Computed values

1. TaGeAs (space group P4/nmm, #129): r2SCAN CIELAB lightness 75, a* value 1, color parameter b* -2, CIELAB chroma C* 2
2. Y$_{2}$MgAu$_{4}$In (space group P4/mmm, #123): r2SCAN CIELAB lightness 85, a* value 0.00, color parameter b* 19, CIELAB chroma C* 19